Computed values

With r2SCAN+rVV10, we obtain for ordered HgI1.75Br0.25 in P-1 a ΔH_f of -0.35 eV/atom.
With DFT-r2SCAN, we obtain for CaMg4Ga2 in P42/mnm a ΔH_f of -0.24 eV/atom.
Calculations on VTeSe in R3m with r2SCAN+rVV10 yield a ΔH_f of -0.62 eV/atom.
Calculations on CuCdAlTe3 in Cm with DFT-HSE06 yield a ΔH_f of -0.52 eV/atom.
With r2SCAN+rVV10, we obtain for NaLuTe2 in R-3m a ΔH_f of -1.50 eV/atom.
With DFT-r2SCAN, we obtain for Pt2Mo-type MoNi2 a ΔH_f of -0.04 eV/atom.
Calculations on Cd5In2Se8 in I-4m2 with r2SCAN+rVV10 yield a ΔH_f of -0.71 eV/atom.
With DFT-HSE06, we obtain for Cu2CdGeTe2Se2 in C2 a ΔH_f of -0.38 eV/atom.
With DFT-r2SCAN, we obtain for Ca3Pd7B2 in R-3m a ΔH_f of -0.66 eV/atom.
With DFT-r2SCAN, we obtain for Y6SbO12 in R-3 a ΔH_f of -3.38 eV/atom.
With DFT-r2SCAN, we obtain for Y2CoRu3 in R-3m a ΔH_f of -0.26 eV/atom.
Calculations on Sr16Ni15FeO48 in Cm with r2SCANh yield a ΔH_f of -1.96 eV/atom.
With DFT-r2SCAN, we obtain for Sb3O7F in Cmmm a ΔH_f of -1.48 eV/atom.
Calculations on InVO4 in P-1 (treated as non-magnetic) with r2SCAN+rVV10 yield a ΔH_f of -2.29 eV/atom.
With DFT-r2SCAN, we obtain for Hf5Ge3 in P63/mcm (treated as non-magnetic) a ΔH_f of -0.74 eV/atom.
Calculations on Ga7VMo8O32 in Fmm2 with r2SCAN+U yield a ΔH_f of -2.06 eV/atom.